When titanium orthosilicate (P63mc) (under biaxial strain of +1% in the (0001) plane, other dimensions fixed) is calculated with PBEsol, the ⟨dNN⟩ is 1.671 Å, the shortest center-to-vertex distance in the O coordination polyhedron is 1.644 Å and the longest O bond length in the first coordination shell is 1.814 Å.
When PdNi2TaTi2Ge3 (Amm2) (under biaxial strain of +1.5% in the (001) plane, other dimensions fixed) is calculated with PBEsol (remark: doubtful: the average over energy may be far from the value at the Fermi level itself, and can even change the other way), the density of states N(E) averaged over approximately EF ± 0.2 eV is 0.550 states/eV per atom.